Calculated properties

Fe<sub>2</sub>Mo<sub>3</sub>O<sub>12</sub> (R-3c, no. 167); r²SCAN+U; theoretical energy gap: 2.98 eV
GdS<sub>24</sub>Sc<sub>23</sub>Te<sub>12</sub> (Pmm2, no. 25); HSE06; theoretical energy gap: 1.53 eV